Calculated properties

Q: What does r2SCAN give for the (11-21) surface of low-temperature phase MnBi (P63/mmc) (remark: perhaps lowered by a distortion)?
A: The surface formation energy is 0.71 J/m².

Task: estimate the r2SCAN result for the (11-1) surface of monoclinic Hg8Cu16BiSi7Te31I (Cm).
Answer: surface formation energy 0.29 J/m²

Q: What does r2SCAN+rVV10 give for the (011) surface of monoclinic silver magnesium tin telluride Ag2Mg7SnTe10 (P2)?
A: The surface formation energy is 0.47 J/m².

Q: What does r2SCAN give for the (130) surface of monoclinic LiCa3ZnP3O12 (Cc)?
A: The surface formation energy is 0.59 J/m².